{"compound": "monoclinic NbW₄", "space_group": "C2/m", "method": "PET-MAD-S 1.6 (machine-learned potential)", "E_form [eV per atom]": -0.03}
{"compound": "monoclinic Mo₄Se₇Te", "space_group": "Cm", "method": "LAK", "remark": "doubtful: it includes the strain energy of another functional's geometry", "E_form [eV per atom]": -0.49}
{"compound": "TiTaAl2", "space_group": "C2/m", "method": "MACE-MPA-0 (machine-learned potential)", "E_form [eV per atom]": -0.33}
{"compound": "B1 VC", "method": "GGA-PBEsol", "E_form [eV per atom]": -0.49, "expt.": "formation enthalpy = -24.1 kcal/mol (cubic face-centered)"}
{"compound": "tetragonal TaPtAl₂", "space_group": "I4/mmm", "method": "GGA-PBE", "E_form [eV per atom]": -0.31}
{"compound": "Sr5V2BiO10", "space_group": "Cm", "method": "PBE+U", "E_form [eV per atom]": -2.83}
{"compound": "ScSb3Se4Te2", "space_group": "R3m", "method": "r²SCAN", "remark": "doubtful: it includes the strain energy of another functional's geometry", "E_form [eV per atom]": -0.55}
{"compound": "Gd3Ni7B2", "space_group": "P63/mmc", "method": "PBE+U", "E_form [eV per atom]": -0.44}